DFT results

crystal & system & functional & effective coordination number of Nd & mean bond length of Nd [Å] & effective coordination number of Hf & mean bond length of Hf [Å] & effective coordination number of O & mean bond length of O [Å] \\
\hline
HfO2:Nd (Pca2₁, 6.25% cation-site substitution, 1.56% of O sites vacant for charge balance) & Hf30Nd2O63 SQS supercell, one configuration, matched to the polar phase's (111) plane at -2% biaxial strain, own lowest-energy orientation & r2SCAN+rVV10 & 6.8 & 2.352 & 6.6 & 2.115 & 3.3 & 2.119 \\